Calculated properties

HSE gives O vacancy with added F near the amorphous HfO2/amorphous InGaZn4O7 interface (1.0 Å into the amorphous HfO2 from interface 1) (remark: one site in one model; the defect moves or rebonds away from this site; a lower structure may be missing; not checked against measurements) a binding energy Eb referenced to an isolated F atom, positive for a bound state, for the Fermi level at the valence band maximum of amorphous InGaZn4O7 of 1.71 eV, an energy released on binding a free F atom, with the Fermi level at mid-gap of amorphous InGaZn4O7 of 2.95 eV and an energy required to remove the F atom to a free atom, with the Fermi level at the CBM of amorphous InGaZn4O7 of 4.19 eV.
DLPNO-CCSD(T)/CBS//B3LYP-D4 plus ωB97M-V/SMD solvation predicts that the H3O⁺-assisted cleavage of the Si–N bond of Si(OH)3-NHSiH3 (a Si3N4 model cluster) by HF in water (3 further explicit waters, etchant at 1 mol/L, its parts already together, associative path) (remark: this method missed its lab check; ωB97M-V's Si-N barriers are far below those from measured etch rates) has a largest free energy barrier at 25 °C measured from the reactants or any preceding minimum of 32.3 kJ mol⁻¹ and a log10 of the pseudo-first-order Eyring rate constant per bond in s⁻¹ at 25 °C and 1 mol/L preassociated etchant of 7.1.
ωB97X-D3(BJ) gives gaseous Ta(NtBu)(NEt2)3⁻ (doublet, anion of: (tert-butylimido)tris(diethylamido)tantalum (TBTDET)) (remark: the ion is at best metastable) a net Hirshfeld charge on the Ta atom of 0.56 e, a q_Hirshfeld(NtBu) of -0.53 e, a least positive Hirshfeld charge on one diethylamido ligand of -0.38 e, a most positive Hirshfeld charge on one diethylamido ligand of -0.30 e, a Hirshfeld spin on Ta of 0.76 and a Hirshfeld spin on the t-butylimido ligand of 0.02.
DD-PBE0 predicts that interstitial O in amorphous In-Ga-Zn oxide (In:Ga:Zn = 2:3:1) (at a site where it rests at charge 0 as a peroxide ion, with O bonded to Ga at 2.11 Å, In at 2.20 Å, In at 2.54 Å, and O bonded to Ga at 2.16 Å, In at 2.17 Å, In at 2.48 Å) (remark: a learned potential made the glass; not checked against measurements, and a related check on crystals missed; a single hole may be bound too weakly; one site in one model; includes a lasting rearrangement of the glass; a lower form of another sort isn't counted) has an Ec − ε(0/-1) of 1.24 eV, an Ec − ε(-1/-2) of 2.15 eV, an ε(0/-1) − Ev of 2.60 eV and an ε(-1/-2) − Ev of 1.70 eV.
ωB97X-D3(BJ) predicts that gaseous CHF=CF (name: 1,2-difluorovinyl radical) has a minimum C-F bond length of 1.302 Å, a longest C–F bond length of 1.350 Å, a R_C–C of 1.314 Å and a C–H bond length of 1.080 Å.
r²SCAN gives an O atom (bonded to 1 In, 2 Ga and 1 Zn; 2.62 Å from the defect) at an O vacancy holding two H (charge +2; as one H on metal and a hydroxyl; the missing O was bonded to 2 In, 1 Ga and 1 Zn; nearest metals Zn at 2.0 Å, Ga at 2.1 Å, In at 2.5 Å, In at 2.9 Å and Ga at 3.2 Å) in amorphous In-Ga-Zn oxide (In:Ga:Zn = 1:2:1) (remark: not checked against measurements; a learned potential made the glass; without the cell's charged background, about 0.2 eV higher per unit of positive charge; with the core hole its sign may differ) a ΔEB(O 1s, initial state) with respect to the pristine-film O average of 0.50 eV and a defect-induced initial-state shift in the O 1s binding energy of the same atom of -0.14 eV.
HSE gives interstitial H adjacent to a N substitutional on O (H_i–N_O) in wurtzite ZnO (No. 186) (charge +1, spin 1/2, about Cs symmetry, nucleus: N with 1 H at 1.03 Å and 3 Zn at 1.98 to 2.30 Å, part of the defect and with the most spin) a nitrogen-14 hyperfine interaction tensor eigenvalue closest to zero of -8.81 MHz, a ¹⁴N principal hyperfine coupling constant (middle by magnitude) of -9.98 MHz, a largest-magnitude principal value of the ¹⁴N hyperfine tensor of 99.2 MHz and a core-polarization contribution to the ¹⁴N isotropic hyperfine coupling constant of -36.4 MHz.
GGA-PBEsol gives the Σ7 (321)[-111] symmetric tilt grain boundary in bcc Mo (pulled along its normal at 0 K with the lateral lattice held, 30-site bicrystal 2.7 Å across at its narrowest with boundaries 13 Å apart, 450 eV cutoff) (remark: not checked against measurements; usually a few % past an instability) a peak normal stress σ_max in an ab initio tensile test of 26.1 GPa.